Simulation summary

At the r²SCAN+rVV10 level, Hf2 Ni2 Si3 Zr1 (C2/m) shows a N(E) within ~0.4 eV of EF of 0.500 states/eV per atom.
According to DFT-r2SCAN, Cu substituting for Ni in Fe3NiN (Pm-3m) (1 in 8) has a N(E) within ~0.4 eV of EF of 0.723 states/eV per atom, a near-EF spin polarization of -75.80 %, a total spin magnetic moment of the cell of 69.67 Bohr magnetons and a highest spin moment of any atom of 2.691 Bohr magnetons.
At the DFT-r2SCAN level, Ge_Si (site 1 of 4) in C6 Si4 Ta1 Ti1 (P3m1) (1 in 16) shows a N(E) within ~0.4 eV of EF of 0.167 states/eV per atom.
At the r²SCAN+D3(BJ) level, Rh_Cu in infinite-layer CaCuO₂ (1 in 8) shows a N(E) within ~0.4 eV of EF of 0.145 states/eV per atom, a near-EF spin polarization of -58.37 %, a total spin magnetic moment of the cell of 2.036 Bohr magnetons and a highest spin moment of any atom of 0.707 Bohr magnetons.
According to DFT (LDA), Nb_Zr in Al1 C2 Ta2 Zr1 (P6₃/mmc) (1 in 8) has a N(E) within ~0.4 eV of EF of 0.294 states/eV per atom.
According to DFT-PBEsol, a neutral V interstitial in Ba3Hf2VO9 (P-3m1) (30-atom cell) (remark: doubtful) has a N(E) within ~0.4 eV of EF of 0.241 states/eV per atom.
According to DFT-PBEsol, Cu3 Mo3 O12 W1 Y1 (R3̄) has a N(E) within ~0.4 eV of EF of 0.510 states/eV per atom and a ΔH_mix relative to YW₄Cu₃O₁₂ (Im3̄) and YMo₄Cu₃O₁₂ (Im3̄) of -7.575 meV/atom.
At the DFT-r2SCAN level, Ta4Al5 (I4/mmm) shows a N(E) within ~0.4 eV of EF of 0.382 states/eV per atom.
At the DFT-r2SCAN level, O_N (next to 1 Nb, 3 Ta and 2 V) in N4 Nb1 Ta2 V1 (Pmm2) (1 in 16) shows a N(E) within ~0.4 eV of EF of 0.127 states/eV per atom.
According to r²SCAN+SOC, Ga3 In1 N2 Sb2 (C2) has a N(E) within ~0.4 eV of EF of 0.130 states/eV per atom.
At the DFT-PBEsol level, v_Cu (q = 0) in Al2 Cu1 Pt3 (P4/mmm) (24-atom cell) shows a N(E) within ~0.4 eV of EF of 0.308 states/eV per atom.
At the vdW-DF2 level, Ta4AlGe (I422) shows a N(E) within ~0.4 eV of EF of 0.628 states/eV per atom.